Simulation summary

Q: What does DFT-HSE06 give for an oxygen divacancy in rhombohedral perovskite LAO (minimum-energy configuration at every charge state) (remark: rough, as the host's stress is far from linear; a doubtful electronic state; its two charges lie on unlike sites or axes; not checked against measurements)?
A: The pressure coefficient of the (+2/+1) charge transition level with respect to the valence band edge is -7 meV/GPa and the ∂(E_CBM − ε(+2/+1))/∂P is -2 meV/GPa.

Q: What does DFT-HSE06 give for a Si interstitial in α-quartz silicon dioxide (P3₂21, No. 154) (minimum-energy configuration at every charge state) (remark: a doubtful state; depends on the cell's size; an unsure charge correction; energies and stresses disagree on it; not checked against measurements)?
A: The pressure coefficient of the (+4/+2) charge transition level with respect to the valence band edge is 53 meV/GPa and the ∂(E_CBM − ε(+4/+2))/∂P is 52 meV/GPa.